As$_3$SSc$_4$ in Cmmm by HSE06 hybrid DFT -> Debye characteristic temperature from elastic data 462.8 K
ordered Ga$_{0.5}$Al$_{0.5}$BN$_2$ in Amm2 by MACE-MPA-0+D3(BJ) (machine-learned potential) -> Debye characteristic temperature from elastic data 910.7 K
As$_4$Mg$_2$PbSi in I$\bar{4}$ by DFT (PBEsol) -> Debye characteristic temperature from elastic data 243.7 K
Mo$_5$Ti$_3$ in Cmmm by DFT (PBEsol) -> Debye characteristic temperature from elastic data 301.1 K
Cs5ClI4 in Immm by DFT (PBEsol) -> Debye characteristic temperature from elastic data 99.22 K
Ga$_2$HfZn in P4/mmm by DFT (PBEsol) -> Debye characteristic temperature from elastic data 345.7 K
LuMgNS in P4/mmm by DFT (PBEsol) -> Debye characteristic temperature from elastic data 483.7 K
ordered Rb$_{0.5}$K$_{0.5}$O in C2/c by DFT (PBEsol) -> Debye characteristic temperature from elastic data 252.2 K